DFT results

crystal & space group & functional & reflectance (λ = 450 nm) [%] & reflectance (λ = 550 nm) [%] & reflectance (λ = 633 nm) [%] & reflectance (λ = 650 nm) [%] \\
\hline
TbGa2 & P6/mmm & DFT-r2SCAN & 44 & 45 & 48 & 51 \\
Ga3 Hf1 & I4/mmm & DFT-r2SCAN & 63 & 62 & 60 & 60 \\
Pd2 Sr2 Zn1 & Immm & DFT-r2SCAN & 42 & 50 & 49 & 51 \\
MgCu5Au6 & Immm & DFT-r2SCAN & 50 & 64 & 79 & 82 \\
La4SbAsTe2 & P2/m & r2SCAN+rVV10 & 30 & 29 & 26 & 25 \\
Ag1 In1 Sb1 Se4 & Imma & r2SCAN+rVV10 & 39 & 34 & 31 & 31 \\
Ag1 Sc5 & P4/mmm & DFT-r2SCAN & 46 & 50 & 49 & 50 \\
Mg1 Pd1 Pt14 & P4/mmm & DFT-r2SCAN & 68 & 76 & 79 & 79 \\
Rh1 Ta6 Ti1 & Amm2 & DFT-r2SCAN & 52 & 59 & 61 & 62 \\
As2 Hf6 Rh1 & P$\bar{6}$2m & DFT-r2SCAN & 51 & 52 & 59 & 60 \\
Ge2 Ir1 Mg1 Sr1 & I$\bar{4}$m2 & DFT-r2SCAN & 45 & 43 & 39 & 37 \\
Bi2 P1 Sr2 Y2 & I4/mmm & r2SCAN+rVV10 & 42 & 35 & 34 & 34 \\
BaMg7Ag5 & Imm2 & DFT-r2SCAN & 67 & 76 & 83 & 83 \\
Al15 Ba2 Mg2 & R$\bar{3}$m & DFT-r2SCAN & 77 & 76 & 77 & 77 \\
Al1 La2 Zn2 & Cmmm & DFT-r2SCAN & 60 & 60 & 58 & 59 \\
N1 Pt2 W3 & P4$_{1}$32 & DFT-r2SCAN & 58 & 58 & 61 & 62 \\